DFT results

| compound | symmetry | case | functional | average DOS within approximately ±0.4 eV of the Fermi level [states/eV per atom] |
|---|---|---|---|---|
| tetragonal Ti4CoSn intermetallic | #124 | Cd_Sn, 1 in 4 | r²SCAN+SOC | 1.243 |